Simulation summary

PET-OMat-S (machine-learned potential) gives TiTa3Ru4 (space group Cmmm, orthorhombic) a lowest Γ-point phonon frequency excluding acoustic modes (imaginary reported as negative) of 78.88 cm-1.
MACE-MPA-0 (machine-learned potential) predicts that L12 LaPd3 (space group Pm-3m, cubic) has a lowest Γ-point phonon frequency excluding acoustic modes (imaginary reported as negative) of 78.44 cm-1.
r²SCAN predicts that TiTaRu2 (space group P4/mmm, tetragonal) (at 2 GPa) has a lowest Γ-point phonon frequency excluding acoustic modes (imaginary reported as negative) of 134.2 cm-1.
PET-OMAD-S (machine-learned potential) predicts that KNbH3 (space group Pm-3m) has a lowest Γ-point phonon frequency excluding acoustic modes (imaginary reported as negative) of 40.36 cm-1.